Calculated properties

Q: What does r²SCAN+rVV10 give for Na(110)/Zn₂PN₃(100) (remark: this method failed a lab check: work of separation)?
A: The work of separation per unit area is 0.771 J m⁻².

Q: What does r²SCAN+rVV10 give for Ag₃Sn(001)/VB(010)?
A: The work of separation per unit area is 3.04 J m⁻², the shortest distance across the interface is 2.65 Å and the contact potential difference V_CPD is 0.506 eV.

Task: estimate the r²SCAN+rVV10 result for Pm-3m LaSn3(110) on Fm-3m YP(100).
Answer: work of separation per unit area 1.00 J m⁻², shortest distance across the interface 2.94 Å and contact potential difference V_CPD -0.681 eV

Task: estimate the r²SCAN+rVV10 result for TiPtSn(110)/Na₂PtO₂(001), fit 2.
Answer: work of separation per unit area 1.07 J m⁻², shortest distance across the interface 1.91 Å and interfacial dipole 2.21 eV

Q: What does r²SCAN+rVV10 give for Ca₃BiN(110)/Bi₄Si₃O₁₂(110)?
A: The work of separation per unit area is 1.52 J m⁻², the shortest distance across the interface is 2.19 Å and the interfacial dipole is -1.44 eV.

Q: What does r²SCAN+rVV10 give for CdTe(110)/SnO₂(100)?
A: The work of separation per unit area is 0.709 J m⁻², the shortest distance across the interface is 2.24 Å and the interfacial dipole is -1.25 eV.

Q: What does r²SCAN+rVV10 give for P-6m2 TaN(10-10) on F-43m AlP(110) (remark: this method failed a lab check: work of separation)?
A: The work of separation per unit area is 1.03 J m⁻².

Q: What does r²SCAN+rVV10 give for P63/mmc PtSn(10-10) on Fm-3m Ca(100)?
A: The work of separation per unit area is 2.11 J m⁻², the shortest distance across the interface is 2.92 Å and the contact potential difference V_CPD is 1.66 eV.